First-principles data

formula, system, method, result
MoOF4···Si(OH)2(OSiH3)2 pre-reactive complex leading to Mo(OSi(OH)(OSiH3)2)(OH)F4 in the gas phase, singlet; second reactant: a molecular model of a geminal silanol; surface modeled: silica, ωB97X-D3(BJ), ΔS with respect to the free reactants at 298 K and 1 bar -187.6 J/(mol K); sum of Hirshfeld charges on the atoms of the first reactant -0.12 e
the product complex of the gas-phase abstraction InCl3 + SiH3 → InCl2 + SiH3Cl, doublet, ωB97X-D3(BJ), ΔS with respect to the free reactants at 298 K and 1 bar -125.7 J/(mol K); sum of Hirshfeld charges on the atoms of the first reactant -0.19 e; net spin population on the first reactant fragment 0.99
product complex of the gas-phase protolysis CoCp(CO)2 + HCl → CoCl(CO)2 + CpH, spin singlet, ωB97X-D3(BJ), ΔS with respect to the free reactants at 298 K and 1 bar -155.8 J/(mol K); sum of Hirshfeld charges on the atoms of the first reactant 0.29 e
reactant complex of the gas-phase ligand exchange Ti(N(CH3)2)4 + Al(CH3)3 → Ti(N(CH3)2)3(CH3) + Al(N(CH3)2)(CH3)2, spin singlet, ωB97X-D3(BJ), ΔS with respect to the free reactants at 298 K and 1 bar -222.6 J/(mol K); sum of Hirshfeld charges on the atoms of the first reactant 0.35 e